DFT results

With SevenNet-0 (machine-learned potential), we obtain for RbBaBO3 (C2/m) a volume of 17.2 Å³ per atom. Calculations on ZrRhBi (F-43m) with optB88-vdW yield a volume of 22.3 Å³ per atom.